DFT results

ReSn3S2Se6 (No. 156) by rev-vdW-DF2 (remark: doubtful: the average over energy may be far from the value at the Fermi level itself, and can even change the other way) -> average DOS within approximately ±0.4 eV of the Fermi level 0.362 states/eV per atom
ZrTiVN3 (P3m1) by optB86b-vdW -> average DOS within approximately ±0.4 eV of the Fermi level 0.579 states/eV per atom
Hf4TiSe8Te2 (No. 156) by TM -> average DOS within approximately ±0.4 eV of the Fermi level 0.254 states/eV per atom
C10H6Br2AgI4N2 (No. 2), at 3 GPa by r2SCAN+D3(BJ) (remark: doubtful: the average over energy may be far from the value at the Fermi level itself, and can even change the other way) -> average DOS within approximately ±0.4 eV of the Fermi level 0.118 states/eV per atom
CsAgF3 (No. 140) by DFT (LDA) -> average DOS within approximately ±0.4 eV of the Fermi level 0.251 states/eV per atom
Mo3Co4Ni5 (P4/mmm), on the lattice of Fe3Co4Ni5 by DFT (LDA) -> average DOS within approximately ±0.4 eV of the Fermi level 1.188 states/eV per atom
CO2 (carbon dioxide) (No. 225) by r2SCAN+rVV10 -> average DOS within approximately ±0.4 eV of the Fermi level 0.625 states/eV per atom, energy relative to the R-3c phase 3812 meV/atom
Sb4S3 (R-3m) by r2SCAN+D3(BJ) -> average DOS within approximately ±0.4 eV of the Fermi level 0.095 states/eV per atom
Zr4Ir4FeCoNi2Al4 (No. 121), +4.5% biaxial strain in the (001) plane by BEEF-vdW -> average DOS within approximately ±0.4 eV of the Fermi level 0.538 states/eV per atom, spin polarization ratio near the Fermi energy 12.52 %
CrPd12Sn3 (No. 123) by DFT (r2SCAN) -> average DOS within approximately ±0.4 eV of the Fermi level 0.610 states/eV per atom, spin polarization ratio near the Fermi energy 31.92 %, largest atomic spin magnetic moment 3.375 μB
InSnBi (Pnma), +1.5% biaxial strain in the (010) plane by OFR2 -> average DOS within approximately ±0.4 eV of the Fermi level 0.563 states/eV per atom
Ta2Mo9 (No. 12) by DFT-PBEsol -> average DOS within approximately ±0.4 eV of the Fermi level 0.524 states/eV per atom
BiSb3Se3 (No. 166) by optB88-vdW -> average DOS within approximately ±0.4 eV of the Fermi level 0.100 states/eV per atom
Sc4SbTe3 (P2/c) by DFT-PBEsol -> average DOS within approximately ±0.4 eV of the Fermi level 0.653 states/eV per atom, energy relative to the I4/mmm ordering 0.247 meV/atom
WPtGe (No. 62) by AM05 -> average DOS within approximately ±0.4 eV of the Fermi level 0.638 states/eV per atom
In9GaPb2 (No. 123), +1.5% biaxial strain in the (010) plane by DFT (LDA) -> average DOS within approximately ±0.4 eV of the Fermi level 0.475 states/eV per atom
Zr3IrCoNiAl3 (No. 189) by hybrid DFT (HSE06) -> average DOS within approximately ±0.4 eV of the Fermi level 0.316 states/eV per atom
HfW4Si3C8 (No. 156), +3% biaxial strain in the (0001) plane by vdW-DF3-opt1 -> average DOS within approximately ±0.4 eV of the Fermi level 0.495 states/eV per atom
CrAgNi2 (No. 22) by DFT (r2SCAN) -> average DOS within approximately ±0.4 eV of the Fermi level 0.907 states/eV per atom, largest atomic spin magnetic moment 3.377 μB
TaPt6Pb (No. 38), -0.5% biaxial strain in the (100) plane by hybrid DFT (HSE06) -> average DOS within approximately ±0.4 eV of the Fermi level 0.367 states/eV per atom
Hf9Ta2NbO3 (No. 164), -2.25% uniaxial strain along [0001] by DFT-PBEsol -> average DOS within approximately ±0.4 eV of the Fermi level 0.677 states/eV per atom, energy relative to the unstrained structure 7.418 meV/atom, uniaxial normal stress (compression negative) -6.068 GPa
Ti3TaNb2GeSi2 (No. 46) by v2-sregTM -> average DOS within approximately ±0.4 eV of the Fermi level 0.764 states/eV per atom
Cr3Ir13 (No. 38) by DFT-PBEsol (remark: doubtful) -> average DOS within approximately ±0.4 eV of the Fermi level 0.952 states/eV per atom, spin polarization ratio near the Fermi energy 0.14 %, largest atomic spin magnetic moment 1.041 μB
Sc5BiSiSe3S2 (No. 8) by r2SCAN+rVV10 -> average DOS within approximately ±0.4 eV of the Fermi level 0.316 states/eV per atom